ZnIn2Se4 in P-42m | PET-OMat-S (machine-learned potential) | formation energy: -0.60 eV per atom
V2Se in P4/nmm, ultrathin sheet, layer count 1 | r²SCAN+D3(BJ) | formation energy: -0.44 eV per atom
Nb2TiVS5O3 in Cm | MS0 (remark: doubtful: it includes the strain energy of another functional's geometry) | formation energy: -1.65 eV per atom
Ba8Ag2AsP in C2/m | rSCAN (remark: doubtful: it includes the strain energy of another functional's geometry) | formation energy: -0.55 eV per atom
VSe2N3Cl2 in P-1 | PET-OMat-S+D3(BJ) (machine-learned potential) | formation energy: -0.18 eV per atom
CoPd2Pt2Ni4 in Imm2 | HSE06 hybrid DFT (remark: doubtful: it includes the strain energy of another functional's geometry) | formation energy: -0.27 eV per atom
Cu2SiSeTe2 in Cmc21 | DFT (PBEsol) | formation energy: -0.10 eV per atom
RbK2I3 in Immm | DFT-LDA (remark: doubtful: it includes the strain energy of another functional's geometry) | formation energy: -1.74 eV per atom
MnCo4Te6 in R-3 | PET-OMat-S (machine-learned potential) (remark: not the ground state) | formation energy: -0.11 eV per atom
Pd13Sn2 in P-1 | DFT (PBEsol) | formation energy: -0.31 eV per atom
Cs6TeSO8F2 in F-43m | r2SCAN meta-GGA | formation energy: -2.03 eV per atom
α-CuInSe2 | DFT (PBEsol) (remark: doubtful: it includes the strain energy of another functional's geometry) | formation energy: -0.36 eV per atom [observed: formation enthalpy -200 kJ/mol]